Computed values

| Formula | Space group | Case | Theory | Remark | Result |
|---|---|---|---|---|---|
| amorphous gallium-zinc oxide (2:1 Ga:Zn) | - | O atom (bonded to 3 Ga at 1.88 to 1.90 Å), defect-free, quenched sample 4 | LAK on r²SCAN geometries | such values missed their lab check; a learned potential made the glass | ¹⁷O NMR quadrupolar coupling parameter C_Q 5.58 MHz |
| amorphous Ga-Zn oxide (Ga:Zn = 1:2) | - | O atom (bonded to 1 Ga and 3 Zn at 1.88 to 2.05 Å), defect-free, quenched sample 4 | LAK on r²SCAN geometries | such values missed their lab check; a learned potential made the glass | ¹⁷O NMR quadrupolar coupling parameter C_Q 1.72 MHz |
| 4H-silicon carbide | - | complex of a Sc dopant on a Si site and a vanadium dopant on a Si site, in its lowest form at each charge | HSEsol | not checked against measurements | relaxation volume (charge state +1, electron reservoir at the VBM) 10.3 Å³; charge-state +1 relaxation volume, Fermi level pinned to the conduction band edge 10.7 Å³; gradient of formation energy against tensile biaxial strain, (001) plane, charge +1, p-type limit (E_F at VBM) -365 meV/%; dE_f/dε for uniaxial stress ∥ [100] (ε > 0 in tension, q = +1, E_F = E_VBM, min. over orientations) -161 meV/%; max. dE_f/dε over orientations (uniaxial stress ∥ [100], tensile ε > 0, q = +1, E_F = E_VBM) -130 meV/% |
| an O vacancy near the interface of Al2O3 on In-terminated InAs(001) | - | 1.8 Å into the amorphous Al2O3 from interface 2, the lower cation-terminated (001) face of InAs against Al2O3, at a site bonded to 3 Al, Fermi level at the VBM of InAs, against O2 molecules | HISS | one site in one model; not checked against measurements | defect formation energy in charge state 0 6.53 eV |
| second activated complex formed as F⁻ breaks the Si–N bond of SiF3-NHSi(CH3)3 (a cluster mimicking SiCN) in aqueous solution | - | 3 further explicit waters, etchant at 1 mol/L, associative path; at this point: Si-O forms | B3LYP-D4/C-PCM | - | Si–N(leaving group) distance 1.767 Å; absolute value of the imaginary frequency 83 cm⁻¹; d(Si–O) of the forming bond 2.593 Å; angle between the incoming and leaving groups at the reaction center 85 ° |
| H/Si0.5Ge0.5(100)-(2×1) at a coverage of one H on each dimer atom | - | etch step (*Ge)(*Si)(*SiH)GeH + H2O(g) → (*Ge)(*Si)GeH(OH) + *SiH2 (H2O breaking the Ge-Si dimer bond), at the Ge that starts bonded to H at 1.54, Si at 2.40, Si at 2.46 and Ge at 2.44 Å, whose 2.46 Å bond breaks, 1.22 nm² cell | HSE06-D3(BJ)//r²SCAN+rVV10 | r2SCAN+rVV10 missed its lab check on barriers; one random arrangement of the alloy | E(TS) − E(adsorbed reactants) 1.52 eV; E_TS (relative to separated reactants) 1.29 eV; backward activation energy E_a,b 1.28 eV; effective activation energy E_a,eff (greatest rise from any state to any later state) 1.52 eV |
| the reaction N2O* → N2* + O* on Mo(110) precovered with 4.5 N(CH3)2 per nm² | - | 1.12 nm² cell | r²SCAN+rVV10//rev-vdW-DF2 | the same calculation in rev-vdW-DF2 missed its lab check on clean surfaces' barriers; the barrier may be far too high, as the path may not begin at the reactant's lowest pose; the barrier may be far too high, as the top wasn't joined to the reactant; no saddle, as the path falls straight to the products | maximum of the proposed path's energy profile (separately adsorbed products set to zero) 3.92 eV |
| gas-phase protolysis MoCp2Cl2 + N2H4 → Mo(NH2NH)Cp2Cl + HCl | - | - | ωB97M-V//ωB97X-D3(BJ) | - | Eckart-barrier tunneling enhancement factor at the highest saddle point at 100 °C 1; Eckart-barrier tunneling enhancement factor at the highest saddle point at 200 °C 1; Eckart-barrier tunneling enhancement factor at the highest saddle point at 300 °C 1; Eckart-barrier tunneling enhancement factor at the highest saddle point at 400 °C 1 |
| monoclinic zirconium dioxide | - | complex of a La dopant on a Zr site and a La dopant on a Zr site, charge -1, spin 1/2, about C1 symmetry, nucleus: O with 3 Zr at 2.06 to 2.15 Å, 2.56 Å from the atom with the most spin | r²SCAN on HSE06 geometries | this charge is never the stable one | Voronoi atomic spin population ρ 0.081 electrons |
| bare (0001)-oriented cobalt surface | - | F atom (bonded to W) of intact adsorbed WF6, coverage 1.19 per nm² | r²SCAN+rVV10 | partly dissociated, with a bond stretched by over 18% | r(F-W) 1.87 Å; vertical distance above the highest heavy atom of the adsorbate-free surface 3.8 Å |
| reaction of GaH2F with H2 to form GaH3 and HF in the gas phase | - | - | transition-state theory with Eckart tunneling on ωB97M-V//ωB97X-D3(BJ) | this method missed its lab check on rates | log10 P_rxn (per collision, T = 100 °C, high-pressure limit) -17.3; log10 P_rxn (per collision, T = 200 °C, high-pressure limit) -14.4; log10 P_rxn (per collision, T = 300 °C, high-pressure limit) -12.5; log10 P_rxn (per collision, T = 400 °C, high-pressure limit) -11.1 |
| a-Si3N4 surface model with NH2 and NH terminations (areal densities of 4.3 and 4.3 nm⁻², respectively) | - | band of the antisymmetric N-H stretch of hydrogen-bonded NH2 bonded to Si (one mode per cell) at the reacting site after the step N-H* + HfCl4 → N-HfCl3* + HCl, 1.2 nm² cell | rev-vdW-DF2 | not checked against measurements; one small patch, and a learned potential made the glass; the product may have lower forms | out-of-plane IR intensity per cell 6.5 km/mol |
| aqueous reaction SiF3-N(SiH3)2 + HF2⁻ (Si–N scission, SiN_x cluster model) | - | 1 further explicit water, etchant at 1 mol/L, associative path | B3LYP-D4/C-PCM | this method missed its lab check; with so few waters the barrier may be far off; ωB97M-V's Si-N barriers are far below those from measured etch rates | ΔG(lower → upper point) at T = 25 °C using the barrier-determining pair from ωB97M-V 53.0 kJ mol⁻¹ |
| aluminum nitride (AlN) | - | complex of a Ca dopant on an Al site and a Si dopant on an Al site, charge +1, spin 1/2, about C1 symmetry, nucleus: Ca with 5 N at 2.17 to 2.88 Å, part of the defect, 2.22 Å from the atom with the most spin | r²SCAN on HSE06 geometries | the isotropic part lacks core polarization | A_iso(⁴³Ca) -9.65 MHz; anisotropic ⁴³Ca hyperfine constant b (A∥ = a + 2b) -8.23 MHz |
| β-gallium(III) oxide | C2/m, No. 12 | complex of a Sn dopant on a Ga site and the O vacancy, on the Ga site with 6 O neighbours at a mean 2.00 Å and the O site with 4 Ga neighbours at a mean 2.01 Å, net spin 1 μB at charge +2 and 0 μB at charge +1, in a metastable form at charge +2 and +1 | DFT-r2SCAN | one charge is never the lowest (negative U); the pair isn't bound at some charges; the host also self-traps holes; such energies were too low in their lab check | photon energy of vertical emission on hole capture at charge +1, if radiative 0.45 eV; vertical photoionisation energy for hole release from charge state +2 2.66 eV |
| cubic nickel (Ni) | Fm-3m, No. 225 | B_i migration, ferromagnetic | r²SCAN + harmonic transition-state theory on rescaled RPBE geometries and vibrations | the same calculation in RPBE missed its lab check on diffusivities; this functional tends to overestimate metals' moments | log10 diffusivity (m²/s, T = 100 °C) -26.0; log10 diffusivity (m²/s, T = 400 °C) -16.9; log10 diffusivity (m²/s, T = 800 °C) -12.7; activation energy for diffusion from the Arrhenius slope at 400 °C 1.51 eV; base-10 logarithm of the Arrhenius prefactor for diffusion in m²/s at 400 °C -5.6 |
| gaseous Ge(OEt)3 | - | name: triethoxogermanium | G0W0@ωB97X-D3(BJ)//ωB97X-D3(BJ) | not checked against measurements | IE of occupied level 19, numbered from the top with degenerate levels merged 23.9 eV; IE of occupied level 20, numbered from the top with degenerate levels merged 30.3 eV; IE of occupied level 21, numbered from the top with degenerate levels merged 30.9 eV |
| Si52N56H16 model of Si-rich a-SiN:H with 13% hydrogen content | - | reaction Si-H + HBr → Si-Br + H2 of one molecule with one Si-H bond, at one 1.49 Å bond picked as typical, with the attacked Si bonded to 2 H and 2 N, and the leaving H to 1 Si | r²SCAN on r²SCAN+rVV10 geometries | the same calculation in r2SCAN+rVV10 missed its lab check on reaction energies; the glass is a bond-switching model | net reaction energy (zero at infinitely separated molecule and glass, byproduct evolved as free gas, exothermic negative) -0.19 eV |
| initially bare α-quartz SiO2(0001), closed by siloxane bridges, after adsorbing 3.5 HBr per nm² | - | reaction HBr(g) → HBr(surface, split or whole), 1.44 nm² cell | r²SCAN+rVV10 | not checked against measurements; a rebuilt layer, which a real surface needn't reach | mean energy change of the reaction on going from 2.8 nm⁻² to this coverage -0.74 eV |
| reaction of AlH2(C2H5) with H2 to form AlH3 and C2H6 in the gas phase | - | - | transition-state theory with Eckart tunneling on ωB97M-V//ωB97X-D3(BJ) | this method missed its lab check on rates | log10 k at 100 °C (high-pressure limit, k in cm³ molecule⁻¹ s⁻¹) -26.4; log10 k at 200 °C (high-pressure limit, k in cm³ molecule⁻¹ s⁻¹) -23.5; log10 k at 300 °C (high-pressure limit, k in cm³ molecule⁻¹ s⁻¹) -21.6; log10 k at 400 °C (high-pressure limit, k in cm³ molecule⁻¹ s⁻¹) -20.2 |
| tetragonal hafnium silicate (HfSiO4) | I4_1/amd, No. 141 | complex of a F dopant on an O site and a Ti dopant on a Hf site, in its lowest form at each charge | DFT-r2SCAN | the supercell may bias an open shell's anisotropy; not checked against measurements | gradient of formation energy against tensile biaxial strain, (001) plane, charge -1, p-type limit (E_F at VBM) -115 meV/%; dE_f/dε for uniaxial stress ∥ [100] (ε > 0 in tension, q = -1, E_F = E_VBM, min. over orientations) -88 meV/%; max. dE_f/dε over orientations (uniaxial stress ∥ [100], tensile ε > 0, q = -1, E_F = E_VBM) -21 meV/% |
| bare Re(0001) facet | - | reaction SiH4 → SiH3* + H* (dissociative adsorption), 1.05 nm² cell | r²SCAN+rVV10 | - | zero-point energy correction to the activation energy from the adsorbed state -0.05 eV; ΔE_ZPE of the TS with respect to the separated reactants -0.05 eV; zero-point energy correction to the adsorption energy before reaction -0.01 eV; ΔE_ZPE of the product state, referenced to the separated reactants 0.00 eV |
| O vacancy near the interface of SiO2 on polar GaN surfaces | - | 6.1 Å into the amorphous SiO2 from interface 1, the Ga face, (0001), of GaN against SiO2, total charge 0, reaction: Si-Si + a free H atom → Si• + H-Si, or a bridge of H | DFT-HSE06 | one path at one site in one model; not checked against measurements | energy of the transition state relative to the neutral site alone and a free H atom 0.07 eV; final-state energy vs. neutral site plus a gas-phase H atom -1.95 eV |
| amorphous In-Ga-Zn oxide (In:Ga:Zn = 5:1:6) | - | H atom (neighbours Ga at 1.68 Å (which has 4 O), In at 2.17 Å (4 O); nearest O at 2.59 and 2.62 Å) at an O vacancy holding two H (charge +2; as one H on metal and a hydroxyl; the missing O was bonded to 2 In and 1 Ga; nearest metals Ga at 1.8 Å, In at 2.3 Å, In at 2.4 Å, Zn at 3.4 Å and Zn at 3.7 Å) | LAK on r²SCAN geometries | such values missed their lab check, which had only other elements; a learned potential made the glass | ²H quadrupole coupling constant C_Q 0.063 MHz; electric-field-gradient (EFG) asymmetry η 0.21 |